First-principles data

[r²SCAN+rVV10] C15H14N2O2S (P-1): theoretical band gap = 2.37 eV
[DFT-HSE06] Ba5Ru2O10 (C2221, #20): theoretical band gap = 2.58 eV
[DFT-HSE06] RaFe2Se4 (I4/m, #87): theoretical band gap = 1.88 eV
[DFT-HSE06] Li7CuSi2 (Pnma): theoretical band gap = 0.00 eV
[DFT-HSE06] LiSrP (P63/mmc, #194): theoretical band gap = 2.08 eV
[r²SCAN+rVV10] Rb3La3NpSe8 (R-3m, #166): theoretical band gap = 1.40 eV
[DFT-HSE06] SrNiPdAs2 (P4/nmm, #129): theoretical band gap = 0.00 eV
[r²SCAN+U] In2UCl6 (P21/c): theoretical band gap = 1.90 eV
[DFT-HSE06] Li4Zn(PO4)2 (P21/c): theoretical band gap = 6.83 eV
[DFT-HSE06] ZnNb2Se4 (C2/m, #12): theoretical band gap = 0.00 eV
[DFT-HSE06] Rb2MgZnP2 (Ibam): theoretical band gap = 1.81 eV
[DFT-HSE06] C20H22F4O6S2 (C2, #5): theoretical band gap = 5.24 eV
[DFT-HSE06] CsNpS3 (Pm-3m, #221): theoretical band gap = 0.00 eV
[DFT-HSE06] K3AuH4 (Pmmn, #59): theoretical band gap = 3.01 eV
[r²SCAN+rVV10] As2O3 (P21): theoretical band gap = 3.50 eV; vs measured: As2O3 (monoclinic, P21/c): band gap = 4.0 eV
[DFT-HSE06] LiNiPa2S5 (Cmc21, #36): theoretical band gap = 0.42 eV
[DFT-HSE06] Ca2BiNbO6 (Cmc21, #36): theoretical band gap = 4.33 eV
[DFT-HSE06] Zr2TiC3 (P-3m1, #164): theoretical band gap = 0.00 eV
[DFT-HSE06] MnZr4Se8 (C2/m): theoretical band gap = 0.00 eV
[DFT-HSE06] Cu2Au2Ge (C2/m, #12): theoretical band gap = 0.00 eV
[r²SCAN+rVV10] BiIn2SnSe4 (P2/m): theoretical band gap = 0.00 eV
[r²SCAN+rVV10] C15H9BrN6O8 (P-1, #2): theoretical band gap = 1.46 eV
[DFT-HSE06] SrCa8Sb6 (R-3, #148): theoretical band gap = 1.53 eV
[DFT-r2SCAN] Hf3Mn8In (P3m1, #156): theoretical band gap = 0.00 eV